Y<sub>2</sub>MgIr<sub>2</sub> in P4/mbm by r2SCAN → theoretical density 9.20 g/cc, energy relative to the most stable decomposition products 123 meV/atom, cohesion energy 5.52 eV atom⁻¹, electronic DOS g(E<sub>F</sub>) 0.59 per eV per atom
Hf<sub>2</sub>CuGa<sub>3</sub> in Cm by r2SCAN+rVV10 → crystal elongation from the Wulff construction 1.03, flatness of the Wulff construction 1.05, ⟨γ⟩_Wulff 1.94 J/m^2, E<sub>form</sub> (5 nm NP) -0.264 eV atom⁻¹, equilibrium crystal shape (ECS) sphericity Ψ 0.96
Mg<sub>3</sub>Au in P6<sub>3</sub>/mmc by r2SCAN → theoretical density 5.59 g/cc, energy relative to the most stable decomposition products 19 meV/atom, cohesion energy 2.55 eV atom⁻¹, electronic DOS g(E<sub>F</sub>) 0.27 per eV per atom
NbOBr<sub>2</sub>Cl in P-42<sub>1</sub>m by r2SCAN+rVV10 → net spin moment 0.00 μB/atom
Cu<sub>2</sub>BeSiTe<sub>4</sub> in I-4 by r2SCAN → bulk modulus 59 GPa
Pd<sub>2</sub>Cu<sub>5</sub> in C2/c by r2SCAN+rVV10 → bulk modulus 177 GPa
Ag<sub>2</sub>PbHgSe<sub>3</sub>S in Cm, (111) slab by r2SCAN+rVV10 → E<sub>surf</sub> 0.39 J/m^2
TaNb3C4 in Pm-3m by r2SCAN+rVV10 → theoretical density 9.44 g/cc, energy relative to the most stable decomposition products 9 meV/atom, cohesion energy 8.12 eV atom⁻¹, electronic DOS g(E<sub>F</sub>) 0.34 per eV per atom
NpTi2O6 in C2/m, neutral O vacancy, O-rich by r2SCAN → defect formation energy 5.33 eV
M-HoTaO<sub>4</sub> by HSE06 (remark: 4f levels left out) → calculated minimum direct band gap 5.88 eV
HfBeBi in P4/nmm by r2SCAN+rVV10 (remark: the magnetic order is undecided) → largest atom-resolved magnetic moment 0.15 μB, volume magnetization μ<sub>0M</sub> 0.06 T, magnitude of the spin polarisation P at the Fermi energy 15 %, energy gain of the FM state over the most stable alternative spin configuration 0.0 meV per magnetic atom
HgCdTeSe in R3m by r2SCAN+rVV10 → V/N 31.6 Å^3/atom